Simulation summary

Calculations on a surface Co atom (bonded to 9 Co, and to C of the adsorbate; level with the adsorbate-free surface's top heavy atom; one of 2 alike) beside the adsorbed product of the step ZnEt2 → ZnEt* + Et* on bare Co(0001) surface (surface coverage 1.19 nm⁻²) with r2SCAN ΔSCF on r2SCAN+rVV10 geometries (remark: its lab check passed, but had no case like this; the product may have lower forms; about the mean of a spin-split line) yield a Co 2p3/2 CLS relative to the substrate component of -0.05 eV, a Co 2p3/2 BE shift from the substrate line (initial-state part only) of -0.09 eV and a final-state (screening) contribution to the Co 2p3/2 binding energy shift from the substrate line of 0.04 eV.